DFT results

amorphous HfO2 with 6.7 OH per nm², HfCl4 adsorbed on a full inhibitor layer of 1,2,4-triazole (bound by triazole + OH* → C2H2N3* + H2O; 4.2 per nm²), 1.19 nm² cell, gas at 10 Pa by transition-state theory on HSE06-D3(BJ)//r²SCAN+rVV10 (remark: not checked against measurements; one patch of a glass that a learned potential made; with estimated vibrations) → log10 of the equilibrium fractional coverage of the molecular (non-dissociated) precursor state at 250 °C, ignoring its reactions -0.1